DFT results

| compound | space group | case | theory | remark | formation energy [eV per atom] |
|---|---|---|---|---|---|
| VCrB2 | Amm2 | 1 + 1 superlattice | BEEF-vdW | doubtful: it includes the strain energy of another functional's geometry | -0.7 |
| rhombohedral NaTmSe2 | R-3m | - | PBEsol | - | -1.5 |
| trigonal Hf2Ni3CuGa2 | P3m1 | - | LAK | doubtful: it includes the strain energy of another functional's geometry | -0.5 |
| monoclinic LaAlSe2 | Pm | - | r2SCAN | - | -1.6 |